{"compound": "Sr2Zn7Al", "space_group": "C222, no. 21", "system": "calcium atom occupying a strontium lattice site, sublattice concentration 1/6", "method": "PBEsol", "substitution energy E_sub [eV]": 0.0}
{"compound": "Ti2Pt2Se5Te3", "space_group": "P3m1, no. 156", "system": "bismuth atom occupying a tellurium lattice site (site 2 of 3), sublattice concentration 1/9", "method": "rVV10", "density of states within about 0.4 eV of the Fermi energy [states/eV per atom]": 0.572, "spin polarization ratio near the Fermi energy [%]": 8.29, "net spin magnetisation per cell [μB]": 0.539, "highest spin magnetic moment among all atomic sites [μB]": 0.183}
{"compound": "Ca2Bi2O7", "space_group": "Imma, no. 74", "method": "SevenNet-0 (machine-learned potential)", "E_f [eV per atom]": -1.7}
{"compound": "Ti3MoSi4", "space_group": "Cmc2_1, no. 36", "method": "PBEsol", "density of states within about 0.4 eV of the Fermi energy [states/eV per atom]": 0.589, "polycrystalline shear modulus in the Voigt-Reuss-Hill approximation [GPa]": 102.2, "Hill-averaged Young's modulus [GPa]": 256.2, "Poisson's ratio (Voigt–Reuss–Hill average)": 0.254, "vL (polycrystal) [km/s]": 7.782, "shear sound speed (polycrystalline) [km/s]": 4.468}